First-principles data

When a (100) film of CaAu₂Si₂ (about 11 Å thick, with Cu for the outermost Au) is calculated with DFT (PBEsol), the workfunction is 4.2 eV. We ran HSE03 on a (11-20) film of Au₂InSn (about 8 Å thick (on the ordered crystal's own axes)) and found that its workfunction is 4.3 eV.